neptunium titanium sulfide (NpTiS3) (Pnma, No. 62); r²SCAN; plasma frequency 1.35 eV; rms Fermi velocity 2.29 ×10⁵ m/s; resistivity times mean free path 66.1 ×10⁻¹⁶ Ω m²; lowest plasma frequency 0.63 eV; highest plasma frequency 2.12 eV; resistivity times mean free path along best axis 26.3 ×10⁻¹⁶ Ω m²
double perovskite Sr2DySbO6; r²SCAN; elastic constant (C11) 241 GPa; elastic constant (C12) 116 GPa; elastic constant (C13) 89.5 GPa; elastic constant (C22) 242 GPa; elastic constant (C23) 79.5 GPa; elastic constant (C33) 273 GPa
intermetallic Ba2Pt5Au5 (Pmmm, No. 47); r²SCAN (remark: metallic, and in good metals electrons carry most of the heat); bulk over shear modulus 2.56; longitudinal sound speed 3.63 km/s; transverse sound speed 1.84 km/s; mean sound speed 2.06 km/s; Debye temperature 224 K; minimum lattice thermal conductivity 0.54 W/(m K)
cesium cadmium arsenide (CsCd4As3) (P4/mmm, No. 123); r²SCAN; r2SCAN gap without the coupling 0.65 eV
SrCaMgBi2 (Cmc21); r²SCAN+rVV10; mean electron effective mass 0.29 m_e
Rb2CrCl4F2 (Fmmm); r²SCAN+U+rVV10; distance to the next valence band of its spin 0.31 eV
NiGa2O4 (P4122); r²SCAN+U; distance to the next valence band of its spin 0.00 eV
intermetallic CaLaPt4Sn2 (P-6m2, No. 187); r²SCAN; mean Bader charge (Ca) 1.42 e; mean Bader charge (La) 1.66 e; mean Bader charge (Pt) -1.08 e; mean Bader charge (Sn) 0.62 e